amorphous In-Zn oxide (In:Zn = 2:1), In atom (bonded to 6 O at 2.16 to 2.23 Å), defect-free, quenched sample 5 | r2SCAN with semicore states (remark: such values missed their lab check, which had only other elements; a learned potential made the glass) | quadrupole coupling C_Q of ¹¹⁵In -163 MHz
amorphous indium gallium oxide with an atomic In:Ga ratio of 3:1, In atom (bonded to 6 O at 2.03 to 2.33 Å), defect-free, melt-quenched sample 8 | LAK on r2SCAN geometries (remark: such values missed their lab check, which had only other elements; a learned potential made the glass) | quadrupole coupling C_Q of ¹¹⁵In 182 MHz
a-In–Ga–Zn–O with cation ratio In:Ga:Zn = 2:1:2, In atom (bonded to 6 O at 2.06 to 2.53 Å), defect-free, melt-quenched sample 5 | r2SCAN with semicore states (remark: such values missed their lab check, which had only other elements; a learned potential made the glass) | quadrupole coupling C_Q of ¹¹⁵In -214 MHz
amorphous InGaZnO4 (cooled at 3 K/ps), In atom (bonded to 6 O; 3.65 Å from the defect) at an O vacancy with one H 2.3 Å away (charge -1; as H on metal; the missing O was bonded to 2 In and 1 Ga; the metals nearest to the vacant site are Ga at 1.4 Å, In at 1.8 Å, In at 2.2 Å, Ga at 3.3 Å and Zn at 3.5 Å) | r2SCAN (remark: such values missed their lab check, which had only other elements; a learned potential made the glass; metals trap two of the electrons, and in HSE06 such forms are almost never as stable as charge +1) | quadrupole coupling C_Q of ¹¹⁵In 226 MHz | field-gradient asymmetry η 0.34
amorphous indium zinc oxide with an atomic In:Zn ratio of 5:1, In atom (bonded to 5 O; to 6 O without the defect; 2.32 Å from the defect) at an O vacancy (charge 0; the missing O was bonded to 4 In; nearest metals In at 1.9 Å, In at 2.3 Å, In at 2.5 Å, In at 2.7 Å and Zn at 3.1 Å) | LAK on r2SCAN geometries (remark: such values missed their lab check, which had only other elements; a learned potential made the glass; it may ionize in a larger cell) | quadrupole coupling C_Q of ¹¹⁵In 207 MHz
amorphous form of In2O3, In atom (with a share of the trapped electrons; neighbours O at 2.09, 2.14, 2.21 and 2.22 Å; nearest metal In at 3.16 Å; 4.34 Å from the defect) at interstitial H (charge -1; as a hydroxyl; nearest metals In at 2.5 Å, In at 2.7 Å, In at 2.8 Å, In at 2.9 Å and In at 2.9 Å) | LAK on r2SCAN geometries (remark: such values missed their lab check, which had only other elements; a learned potential made the glass; it may ionize in a larger cell; metals trap two of the electrons, and in HSE06 such forms are almost never as stable as charge +1; includes a lasting rearrangement of the glass) | quadrupole coupling C_Q of ¹¹⁵In 226 MHz | field-gradient asymmetry η 0.28
amorphous In-Ga-Zn oxide (In:Ga:Zn = 2:3:1), In atom (bonded to 6 O at 2.11 to 2.40 Å), defect-free, quenched sample 6 | LAK on r2SCAN geometries (remark: such values missed their lab check, which had only other elements; a learned potential made the glass) | quadrupole coupling C_Q of ¹¹⁵In 64 MHz
amorphous indium gallium oxide with an atomic In:Ga ratio of 2:1, In atom (with a share of the trapped electrons; neighbours O at 2.15, 2.26 and 2.31 Å; nearest metal Ga at 2.86 Å; 1.5 Å from the defect) at an O vacancy (charge 0; the missing O was bonded to 1 In and 2 Ga; nearest metals In at 1.5 Å, Ga at 1.9 Å, In at 3.2 Å, Ga at 3.2 Å and Ga at 3.4 Å) | LAK on r2SCAN geometries (remark: such values missed their lab check, which had only other elements; a learned potential made the glass; includes a lasting rearrangement of the glass; the sign means little, as η is near 1) | quadrupole coupling C_Q of ¹¹⁵In 371 MHz | field-gradient asymmetry η 0.90
amorphous indium zinc oxide with an atomic In:Zn ratio of 1:1, In atom (bonded to 6 O; 3.04 Å from the defect) at interstitial H (charge -1; as a hydroxyl; nearest metals Zn at 2.5 Å, Zn at 2.7 Å, In at 2.8 Å, In at 2.8 Å and In at 3.0 Å) | HSE06 on r2SCAN geometries (remark: such values missed their lab check, which had only other elements; a learned potential made the glass; it may ionize in a larger cell; metals trap two of the electrons, and in HSE06 such forms are almost never as stable as charge +1) | quadrupole coupling C_Q of ¹¹⁵In -200 MHz
a-In–Ga–Zn–O with cation ratio In:Ga:Zn = 4:1:1, In atom (bonded to 5 O; 3.46 Å from the defect) at an O vacancy (charge 0; the missing O was bonded to 4 In; nearest metals In at 1.8 Å, In at 2.1 Å, In at 2.2 Å, In at 2.8 Å and In at 3.5 Å) | LAK on r2SCAN geometries (remark: such values missed their lab check, which had only other elements; a learned potential made the glass; includes a lasting rearrangement of the glass) | quadrupole coupling C_Q of ¹¹⁵In 306 MHz
amorphous In-Ga-Zn oxide (In:Ga:Zn = 3:2:1), In atom (bonded to 5 O at 2.00 to 2.24 Å), defect-free, quenched sample 6 | r2SCAN with semicore states (remark: such values missed their lab check, which had only other elements; a learned potential made the glass) | quadrupole coupling C_Q of ¹¹⁵In -369 MHz
a-In–Ga–Zn–O with cation ratio In:Ga:Zn = 3:1:1, In atom (bonded to 5 O at 2.06 to 2.18 Å), defect-free, melt-quenched sample 6 | LAK on r2SCAN geometries (remark: such values missed their lab check, which had only other elements; a learned potential made the glass) | quadrupole coupling C_Q of ¹¹⁵In 108 MHz
a-In–Ga–Zn–O with cation ratio In:Ga:Zn = 10:1:1, In atom (bonded to 5 O at 2.03 to 2.22 Å), defect-free, melt-quenched sample 5 | r2SCAN with semicore states (remark: such values missed their lab check, which had only other elements; a learned potential made the glass) | quadrupole coupling C_Q of ¹¹⁵In 217 MHz